At the r²SCAN level, Ru5Co3Ni2 (space group Amm2) (30% unlike-species pairs, Amm2 ordering) (remark: doubtful: it includes the strain energy of another functional's geometry) shows a total energy minus that of the Amm2 configuration in which 60% of pairs are unlike of -41.40 meV/atom.